Simulation summary

We ran DFT-PBE on rocksalt WN (remark: doubtful: it includes the strain energy of another functional's geometry) and found that its energy relative to wurtzite is 403.3 meV/atom.
When β-BeO is calculated with DFT (LDA) (remark: doubtful: it includes the strain energy of another functional's geometry), the energy relative to wurtzite is 23.03 meV/atom.
We ran DFT-PBEsol on rocksalt GaN in Fm-3m, No. 225 (remark: doubtful: it includes the strain energy of another functional's geometry) and found that its energy relative to wurtzite is 429.9 meV/atom.
When zincblende CdS in F-43m, No. 216 is calculated with PBE+D3, the energy relative to wurtzite is 0.47 meV/atom.
We ran r2SCAN+D3(BJ) on cubic O1 Zn1 in F-43m, No. 216 (remark: doubtful: it includes the strain energy of another functional's geometry) and found that its energy relative to wurtzite is 8.70 meV/atom.
We ran DFT (LDA) on wurtzite CdSe in P63mc (started as Cmc21) and found that its energy relative to wurtzite is 0.00 meV/atom.
When zincblende AlN is calculated with SCAN, the energy relative to wurtzite is 24.17 meV/atom.
We ran GFN1-xTB (tight binding) on hexagonal Al1 P1 in P-6m2, No. 187 and found that its energy relative to wurtzite is 331.1 meV/atom.
We ran MS2 on Cd1 Te1 (remark: doubtful: it includes the strain energy of another functional's geometry) and found that its energy relative to wurtzite is -3.18 meV/atom.
We ran DFT-PBE on hexagonal B1 P1 in P-6m2, No. 187 (remark: doubtful: it includes the strain energy of another functional's geometry) and found that its energy relative to wurtzite is 1292 meV/atom.
When BN in P63/mmc is calculated with MS2, the energy relative to wurtzite is 1860 meV/atom.
When Al1 As1 is calculated with LDA+SOC (remark: doubtful: it includes the strain energy of another functional's geometry), the energy relative to wurtzite is -5.21 meV/atom.
We ran DFT (LDA) on cubic Se1 Zn1 in Fm-3m, No. 225 (remark: doubtful: it includes the strain energy of another functional's geometry) and found that its energy relative to wurtzite is 250.7 meV/atom.
We ran GFN1-xTB (tight binding) on hexagonal In1 N1 in P-6m2, No. 187 and found that its energy relative to wurtzite is 387.7 meV/atom.